Calculated properties

| compound | case | functional | remark | 2D elastic coefficient C11 for an individual layer [N/m] | 2D elastic coefficient C12 for an individual layer [N/m] |
|---|---|---|---|---|---|
| 2L α-In₂Se₃ (tetrahedral sides inward, AcBbA/BcCaB → AcBbA/CaAbC sliding) | biaxially strained by +1%, stacking written from the bottom layer up, anion sites capitalized | optB86b-vdW | not checked against measurements | 62.8 | 23.7 |